Formula	System	Theory	Remark	ΔE_pen of the molecule through the layer, relative to the free gas-phase molecule [eV]
SiH3N(CH3)2 adsorbed on Si-terminated CoSi2(111) precovered with 4.0 (Cp) per nm²	1.49 nm² cell	RPBE//rev-vdW-DF2	the layer has a lower arrangement that the search missed; a rough estimate, and no saddle	2.03